When BiSb3SSeTe4 in No. 8 is calculated with HSE06+D3(BJ) (remark: doubtful: it includes the strain energy of another functional's geometry), the energy relative to the composition-weighted average of Sb4SSeTe4 and Bi4SSeTe4 in their Cm forms is 6.509 meV/atom.